Simulation summary

Boltzmann equation in the hybrid HSE06, with Li's mass set to 1 predicts that 2H-LiS2Ta (temperature: 300, mass of: Li, mass: 1.0) has a share of the lattice thermal conductivity that is tunnelling between modes at 300 K by the Boltzmann equation in HSE06, with one element's mass changed of 0.00 %, a share of the heat-carrying phonons' scattering that is by four-phonon collisions at 300 K by the Boltzmann equation in HSE06, with one element's mass changed of 7.0 %, a free path beyond which half of the heat is carried at 300 K by the Boltzmann equation in HSE06, with one element's mass changed of 139.2 nm, a lattice thermal conductivity along a at 300 K by the Boltzmann equation in HSE06, with one element's mass changed of 48.22 W/(m K), a lattice thermal conductivity along b at 300 K by the Boltzmann equation in HSE06, with one element's mass changed of 48.22 W/(m K) and a lattice thermal conductivity along c at 300 K by the Boltzmann equation in HSE06, with one element's mass changed of 7.03 W/(m K).
Boltzmann equation in the hybrid HSE06, with Ga's mass set to 27 gives delafossite CuGaO2 in R-3m (temperature: 300, mass of: Ga, mass: 27.0) a share of the lattice thermal conductivity that is tunnelling between modes at 300 K by the Boltzmann equation in HSE06, with one element's mass changed of 1.00 %, a share of the heat-carrying phonons' scattering that is by four-phonon collisions at 300 K by the Boltzmann equation in HSE06, with one element's mass changed of 9.0 %, a free path beyond which half of the heat is carried at 300 K by the Boltzmann equation in HSE06, with one element's mass changed of 72.9 nm, a lattice thermal conductivity along a at 300 K by the Boltzmann equation in HSE06, with one element's mass changed of 31.69 W/(m K), a lattice thermal conductivity along b at 300 K by the Boltzmann equation in HSE06, with one element's mass changed of 31.69 W/(m K) and a lattice thermal conductivity along c at 300 K by the Boltzmann equation in HSE06, with one element's mass changed of 52.68 W/(m K).
Boltzmann equation in the hybrid HSE06, with Sc's mass set to 88.9 predicts that trigonal O2ScSeY in No. 156 (temperature: 300, mass of: Sc, mass: 88.9) has a share of the lattice thermal conductivity that is tunnelling between modes at 300 K by the Boltzmann equation in HSE06, with one element's mass changed of 3.15 %, a share of the heat-carrying phonons' scattering that is by four-phonon collisions at 300 K by the Boltzmann equation in HSE06, with one element's mass changed of 7.8 %, a free path beyond which half of the heat is carried at 300 K by the Boltzmann equation in HSE06, with one element's mass changed of 25.6 nm, a lattice thermal conductivity along a at 300 K by the Boltzmann equation in HSE06, with one element's mass changed of 6.22 W/(m K), a lattice thermal conductivity along b at 300 K by the Boltzmann equation in HSE06, with one element's mass changed of 6.22 W/(m K) and a lattice thermal conductivity along c at 300 K by the Boltzmann equation in HSE06, with one element's mass changed of 6.22 W/(m K).
Boltzmann equation in the hybrid HSE06, with Mg's mass set to 4 predicts that rhombohedral Ga2MgN2 in No. 166 (temperature: 300, mass of: Mg, mass: 4.0) has a share of the lattice thermal conductivity that is tunnelling between modes at 300 K by the Boltzmann equation in HSE06, with one element's mass changed of 0.71 %, a share of the heat-carrying phonons' scattering that is by four-phonon collisions at 300 K by the Boltzmann equation in HSE06, with one element's mass changed of 3.5 %, a free path beyond which half of the heat is carried at 300 K by the Boltzmann equation in HSE06, with one element's mass changed of 103.5 nm, a lattice thermal conductivity along a at 300 K by the Boltzmann equation in HSE06, with one element's mass changed of 34.32 W/(m K), a lattice thermal conductivity along b at 300 K by the Boltzmann equation in HSE06, with one element's mass changed of 34.32 W/(m K) and a lattice thermal conductivity along c at 300 K by the Boltzmann equation in HSE06, with one element's mass changed of 35.87 W/(m K).
Boltzmann equation in the hybrid HSE06, with Pb's mass set to 56 gives PbTi2O5 in Pbam (temperature: 300, mass of: Pb, mass: 56.0) a share of the lattice thermal conductivity that is tunnelling between modes at 300 K by the Boltzmann equation in HSE06, with one element's mass changed of 35.89 %, a share of the heat-carrying phonons' scattering that is by four-phonon collisions at 300 K by the Boltzmann equation in HSE06, with one element's mass changed of 14.3 %, a free path beyond which half of the heat is carried at 300 K by the Boltzmann equation in HSE06, with one element's mass changed of 15.1 nm, a lattice thermal conductivity along a at 300 K by the Boltzmann equation in HSE06, with one element's mass changed of 2.25 W/(m K), a lattice thermal conductivity along b at 300 K by the Boltzmann equation in HSE06, with one element's mass changed of 3.25 W/(m K) and a lattice thermal conductivity along c at 300 K by the Boltzmann equation in HSE06, with one element's mass changed of 2.47 W/(m K).
Boltzmann equation in the hybrid HSE06, with N's mass set to 4 predicts that rock-salt yttrium nitride (temperature: 300, mass of: N, mass: 4.0) has a share of the lattice thermal conductivity that is tunnelling between modes at 300 K by the Boltzmann equation in HSE06, with one element's mass changed of 0.35 %, a share of the heat-carrying phonons' scattering that is by four-phonon collisions at 300 K by the Boltzmann equation in HSE06, with one element's mass changed of 15.4 %, a free path beyond which half of the heat is carried at 300 K by the Boltzmann equation in HSE06, with one element's mass changed of 47.9 nm, a lattice thermal conductivity along a at 300 K by the Boltzmann equation in HSE06, with one element's mass changed of 41.58 W/(m K), a lattice thermal conductivity along b at 300 K by the Boltzmann equation in HSE06, with one element's mass changed of 41.58 W/(m K) and a lattice thermal conductivity along c at 300 K by the Boltzmann equation in HSE06, with one element's mass changed of 41.58 W/(m K).
Boltzmann equation in the hybrid HSE06, with Be's mass set to 28 predicts that tetragonal AlBe2N4P in No. 121 (temperature: 300, mass of: Be, mass: 28.0) has a share of the lattice thermal conductivity that is tunnelling between modes at 300 K by the Boltzmann equation in HSE06, with one element's mass changed of 0.21 %, a share of the heat-carrying phonons' scattering that is by four-phonon collisions at 300 K by the Boltzmann equation in HSE06, with one element's mass changed of 1.9 %, a free path beyond which half of the heat is carried at 300 K by the Boltzmann equation in HSE06, with one element's mass changed of 124.7 nm, a lattice thermal conductivity along a at 300 K by the Boltzmann equation in HSE06, with one element's mass changed of 82.86 W/(m K), a lattice thermal conductivity along b at 300 K by the Boltzmann equation in HSE06, with one element's mass changed of 82.86 W/(m K) and a lattice thermal conductivity along c at 300 K by the Boltzmann equation in HSE06, with one element's mass changed of 70.94 W/(m K).
Boltzmann equation in the hybrid HSE06, with Rh's mass set to 45.3 predicts that tetragonal O4RhSb in No. 109 (temperature: 300, mass of: Rh, mass: 45.3) has a share of the lattice thermal conductivity that is tunnelling between modes at 300 K by the Boltzmann equation in HSE06, with one element's mass changed of 1.25 %, a share of the heat-carrying phonons' scattering that is by four-phonon collisions at 300 K by the Boltzmann equation in HSE06, with one element's mass changed of 8.6 %, a free path beyond which half of the heat is carried at 300 K by the Boltzmann equation in HSE06, with one element's mass changed of 131.7 nm, a lattice thermal conductivity along a at 300 K by the Boltzmann equation in HSE06, with one element's mass changed of 32.32 W/(m K), a lattice thermal conductivity along b at 300 K by the Boltzmann equation in HSE06, with one element's mass changed of 32.32 W/(m K) and a lattice thermal conductivity along c at 300 K by the Boltzmann equation in HSE06, with one element's mass changed of 44.18 W/(m K).
Boltzmann equation in the hybrid HSE06, with Zn's mass set to 24.3 gives ZnSc2S4 in Fd-3m (temperature: 300, mass of: Zn, mass: 24.3) a share of the lattice thermal conductivity that is tunnelling between modes at 300 K by the Boltzmann equation in HSE06, with one element's mass changed of 3.78 %, a share of the heat-carrying phonons' scattering that is by four-phonon collisions at 300 K by the Boltzmann equation in HSE06, with one element's mass changed of 5.7 %, a free path beyond which half of the heat is carried at 300 K by the Boltzmann equation in HSE06, with one element's mass changed of 105.6 nm, a lattice thermal conductivity along a at 300 K by the Boltzmann equation in HSE06, with one element's mass changed of 10.43 W/(m K), a lattice thermal conductivity along b at 300 K by the Boltzmann equation in HSE06, with one element's mass changed of 10.43 W/(m K) and a lattice thermal conductivity along c at 300 K by the Boltzmann equation in HSE06, with one element's mass changed of 10.43 W/(m K).
Boltzmann equation in the hybrid HSE06, with Al's mass set to 69.7 gives tetragonal Al2N4SnZn in No. 82 (temperature: 300, grain: 20, mass of: Al, mass: 69.7) a share of the lattice thermal conductivity that is tunnelling between modes at 300 K by the Boltzmann equation in HSE06, with one element's mass changed of 0.16 %, a share of the heat-carrying phonons' scattering that is by four-phonon collisions at 300 K by the Boltzmann equation in HSE06, with one element's mass changed of 2.6 %, a free path beyond which half of the heat is carried at 300 K by the Boltzmann equation in HSE06, with one element's mass changed of 281.4 nm, a lattice thermal conductivity along a at 300 K by the Boltzmann equation in HSE06, with one element's mass changed of 59.47 W/(m K), a lattice thermal conductivity along b at 300 K by the Boltzmann equation in HSE06, with one element's mass changed of 59.47 W/(m K) and a lattice thermal conductivity along c at 300 K by the Boltzmann equation in HSE06, with one element's mass changed of 58.84 W/(m K).
Boltzmann equation in the hybrid HSE06, with Al's mass set to 69.7 predicts that 3R-copper aluminum oxide (temperature: 300, mass of: Al, mass: 69.7) has a share of the lattice thermal conductivity that is tunnelling between modes at 300 K by the Boltzmann equation in HSE06, with one element's mass changed of 0.25 %, a share of the heat-carrying phonons' scattering that is by four-phonon collisions at 300 K by the Boltzmann equation in HSE06, with one element's mass changed of 8.7 %, a free path beyond which half of the heat is carried at 300 K by the Boltzmann equation in HSE06, with one element's mass changed of 192.0 nm, a lattice thermal conductivity along a at 300 K by the Boltzmann equation in HSE06, with one element's mass changed of 39.11 W/(m K), a lattice thermal conductivity along b at 300 K by the Boltzmann equation in HSE06, with one element's mass changed of 39.11 W/(m K) and a lattice thermal conductivity along c at 300 K by the Boltzmann equation in HSE06, with one element's mass changed of 63.87 W/(m K).
Boltzmann equation in the hybrid HSE06, with Tl's mass set to 55.9 predicts that tetragonal AgS2Tl in No. 122 (temperature: 300, mass of: Tl, mass: 55.9) has a share of the lattice thermal conductivity that is tunnelling between modes at 300 K by the Boltzmann equation in HSE06, with one element's mass changed of 8.00 %, a share of the heat-carrying phonons' scattering that is by four-phonon collisions at 300 K by the Boltzmann equation in HSE06, with one element's mass changed of 36.0 %, a free path beyond which half of the heat is carried at 300 K by the Boltzmann equation in HSE06, with one element's mass changed of 47.8 nm, a lattice thermal conductivity along a at 300 K by the Boltzmann equation in HSE06, with one element's mass changed of 1.37 W/(m K), a lattice thermal conductivity along b at 300 K by the Boltzmann equation in HSE06, with one element's mass changed of 1.37 W/(m K) and a lattice thermal conductivity along c at 300 K by the Boltzmann equation in HSE06, with one element's mass changed of 1.62 W/(m K).
Boltzmann equation in the hybrid HSE06, with Rb's mass set to 39.1 predicts that tetragonal In2P3RbZn in No. 131 (temperature: 300, mass of: Rb, mass: 39.1) has a share of the lattice thermal conductivity that is tunnelling between modes at 300 K by the Boltzmann equation in HSE06, with one element's mass changed of 22.76 %, a share of the heat-carrying phonons' scattering that is by four-phonon collisions at 300 K by the Boltzmann equation in HSE06, with one element's mass changed of 26.2 %, a free path beyond which half of the heat is carried at 300 K by the Boltzmann equation in HSE06, with one element's mass changed of 2.6 nm, a lattice thermal conductivity along a at 300 K by the Boltzmann equation in HSE06, with one element's mass changed of 0.93 W/(m K), a lattice thermal conductivity along b at 300 K by the Boltzmann equation in HSE06, with one element's mass changed of 0.93 W/(m K) and a lattice thermal conductivity along c at 300 K by the Boltzmann equation in HSE06, with one element's mass changed of 1.09 W/(m K).
Boltzmann equation in the hybrid HSE06, with Rh's mass set to 27 predicts that rhombohedral BO3Rh in No. 167 (temperature: 300, mass of: Rh, mass: 27.0) has a share of the lattice thermal conductivity that is tunnelling between modes at 300 K by the Boltzmann equation in HSE06, with one element's mass changed of 0.70 %, a share of the heat-carrying phonons' scattering that is by four-phonon collisions at 300 K by the Boltzmann equation in HSE06, with one element's mass changed of 4.3 %, a free path beyond which half of the heat is carried at 300 K by the Boltzmann equation in HSE06, with one element's mass changed of 87.6 nm, a lattice thermal conductivity along a at 300 K by the Boltzmann equation in HSE06, with one element's mass changed of 84.41 W/(m K), a lattice thermal conductivity along b at 300 K by the Boltzmann equation in HSE06, with one element's mass changed of 84.41 W/(m K) and a lattice thermal conductivity along c at 300 K by the Boltzmann equation in HSE06, with one element's mass changed of 85.80 W/(m K).
Boltzmann equation in the hybrid HSE06, with Pd's mass set to 195 predicts that cubic BiLaPd in No. 216 (temperature: 300, mass of: Pd, mass: 195.0) has a share of the lattice thermal conductivity that is tunnelling between modes at 300 K by the Boltzmann equation in HSE06, with one element's mass changed of 1.89 %, a share of the heat-carrying phonons' scattering that is by four-phonon collisions at 300 K by the Boltzmann equation in HSE06, with one element's mass changed of 12.6 %, a free path beyond which half of the heat is carried at 300 K by the Boltzmann equation in HSE06, with one element's mass changed of 16.7 nm, a lattice thermal conductivity along a at 300 K by the Boltzmann equation in HSE06, with one element's mass changed of 2.61 W/(m K), a lattice thermal conductivity along b at 300 K by the Boltzmann equation in HSE06, with one element's mass changed of 2.61 W/(m K) and a lattice thermal conductivity along c at 300 K by the Boltzmann equation in HSE06, with one element's mass changed of 2.61 W/(m K).
Boltzmann equation in the hybrid HSE06, with Mg's mass set to 118.7 gives dolomite-type B2MgO6Sn (temperature: 300, grain: 20, mass of: Mg, mass: 118.7) a share of the lattice thermal conductivity that is tunnelling between modes at 300 K by the Boltzmann equation in HSE06, with one element's mass changed of 1.72 %, a share of the heat-carrying phonons' scattering that is by four-phonon collisions at 300 K by the Boltzmann equation in HSE06, with one element's mass changed of 5.4 %, a free path beyond which half of the heat is carried at 300 K by the Boltzmann equation in HSE06, with one element's mass changed of 55.8 nm, a lattice thermal conductivity along a at 300 K by the Boltzmann equation in HSE06, with one element's mass changed of 12.49 W/(m K), a lattice thermal conductivity along b at 300 K by the Boltzmann equation in HSE06, with one element's mass changed of 12.49 W/(m K) and a lattice thermal conductivity along c at 300 K by the Boltzmann equation in HSE06, with one element's mass changed of 10.03 W/(m K).